Calculated properties

When the aqueous cleavage of the Si-N bond of SiF3-NHSiH3 (a cluster model of silicon nitride) by water (3 further explicit waters, in pure water, associative path) is calculated with ωB97M-V/SMD//B3LYP-D4 (remark: this method missed its lab check; ωB97M-V's Si-N barriers are far below those from measured etch rates), the Gibbs energy barrier at 25 °C (largest rise from the reactants or any minimum reached first) is 25.3 kJ/mol and the log10 of the Eyring rate per bond in s⁻¹ (25 °C, in pure water) is 8.4.